Calculated properties

Compound  Symmetry  Case  Theory  600 K Seebeck coefficient when doped to 1e+18 carriers per cubic centimeter [μV K⁻¹]  600 K Seebeck coefficient when doped to 1e+19 carriers per cubic centimeter [μV K⁻¹]  600 K Seebeck coefficient when doped to 1e+20 carriers per cubic centimeter [μV K⁻¹]
LaSeF  P6₃/mmc  conduction-band electrons  r2SCAN + spin-orbit coupling  -485  -290  -121